First-principles data

crystal, space group, functional, VBM depth below vacuum [eV]
orthorhombic Sc2TeS2(0 1 1) surface, No. 71, r²SCAN+rVV10, 5.8
beta-bismuth(III) oxide(1 0 1) surface, -, r2SCAN meta-GGA, 5.0